Calculated properties

c-elemental silicon, Rhᵢ defect, charge -1, atom: Rh with 10 Si at 2.37 to 3.00 Å, part of the defect | HSE06 ΔSCF on r²SCAN geometries (remark: such values missed their lab check, which had only other elements; one k-point can split like atoms by about 0.3 eV) | Rh 3d binding energy minus that of rhodium substituting for silicon in charge state -1 -0.98 eV